Simulation summary

## Mn3WO6 in R-3, No. 148
hybrid DFT (HSE06) results
remark: not the ground state
net moment: 1.50 μB/atom